We ran r²SCAN+rVV10 on RhCoFeSbAs₄ in #7 and found that its computed band-gap energy is 0.00 eV.